Computed values

| Crystal | Space group | System | Functional | Remark | Surface energy [J m⁻²] |
|---|---|---|---|---|---|
| Ru2CoAl3 | P4/mmm | (101) surface, 8.4 Å film | DFT (PBEsol) | - | 2.83 |
| HfPtSi2 | Pmn21 | (010) surface, 11.4 Å film | PET-OMat-S (machine-learned potential) | - | 1.60 |
| C2 Hf1 Ti2 | R-3m, #166 | (11-20)-oriented surface, 6.3 Å thick layer | r2SCAN+SOC | doubtful: it includes the strain energy of another functional's geometry | 2.96 |
| Cu1 Pd1 Sn2 | P-3m1, #164 | (11-20)-oriented surface, 4.1 Å thick layer | HSE06 hybrid DFT | doubtful: it includes the strain energy of another functional's geometry | 0.97 |
| Au3 Ga2 Pd3 | P-62m, #189 | (10-10)-oriented surface, 6.1 Å thick layer | PET-MAD-S 1.6 (machine-learned potential) | - | 1.23 |
| Ce1 Ir1 Sb1 | Pnma, #62 | (0 1 0)-oriented surface, 6.8 Å thick layer | r2SCAN meta-GGA | - | 1.15 |
| B4 Mo1 V2 | Immm, #71 | (1 0 0)-oriented surface, 6.0 Å thick layer | DFT (PBEsol) | - | 3.83 |
| Al2SSe2 | Imm2 | (010) surface, 11.3 Å film | SCAN | doubtful: it includes the strain energy of another functional's geometry | 0.63 |
| C1 Hf2 N2 Nb2 | Imm2, #44 | (0 1 0)-oriented surface, 6.7 Å thick layer | r2SCAN meta-GGA | - | 1.81 |
| ErMnO3 | Pnma | (001) surface, 5.2 Å film | DFT (PBEsol) | - | 1.27 |
| Bi1 O3 Sc1 | P21/c, #14 | (0 0 1)-oriented surface, 15.0 Å thick layer | HSE06 hybrid DFT | - | 0.38 |
| F6 Li2 Pb1 | P-31m, #162 | (11-20)-oriented surface, 5.0 Å thick layer | DFT (PBEsol) | - | 0.44 |
| Ta5Ru6Cu | Immm | (001) surface, 6.6 Å film | r2SCAN meta-GGA | - | 2.74 |
| Co6 Pd1 | I4/mmm, #139 | (1 0 0)-oriented surface, 6.3 Å thick layer | vdW-DF | doubtful: it includes the strain energy of another functional's geometry | 2.20 |
| Rh6CoPt2 | C2/m | (100) surface, 5.4 Å film | r2SCAN meta-GGA | - | 2.58 |
| As1 Cu1 S1 Si1 | R3m, #160 | (11-20)-oriented surface, 7.5 Å thick layer | r2SCAN meta-GGA | - | 0.63 |
| B2 C2 Mg1 | Pnnm, #58 | (0 0 1)-oriented surface, 8.3 Å thick layer | HSE06 hybrid DFT | - | 2.66 |
| Ag1 F3 | Pnma, #62 | (0 0 1)-oriented surface, 8.4 Å thick layer | DFT (PBEsol) | - | 0.37 |
| Ge1 O2 | C2/m, #12 | (0 0 1)-oriented surface, 10.5 Å thick layer | SCAN+rVV10 | doubtful: it includes the strain energy of another functional's geometry | 0.91 |
| Au1 In1 Pd1 Y1 | F-43m, #216 | (1 1 0)-oriented surface, 7.2 Å thick layer | r2SCAN+SOC | doubtful: it includes the strain energy of another functional's geometry | 1.03 |
| Si1 Ta1 V1 | P4/nmm, #129 | (1 0 0)-oriented surface, 15.8 Å thick layer | HSE06 hybrid DFT | doubtful: it includes the strain energy of another functional's geometry | 3.10 |
| NiSn3 | P63/m | (0001) surface, 4.0 Å film | r2SCAN meta-GGA | - | 0.55 |
| RhIn2 | I4/mcm | (101) surface, 8.6 Å film | DFT (PBEsol) | doubtful: the cells may differ in a second way, such as a distortion that only some of them made, so their differences needn't come from the stated change | 1.06 |
| Bi2Pd | Fm-3m | (110) surface, 7.2 Å film | DFT (PBEsol) | - | 0.62 |